- tetragonal Rh2PdAl (space group I4/mmm): DFT (LDA) formation enthalpy -0.4 eV atom⁻¹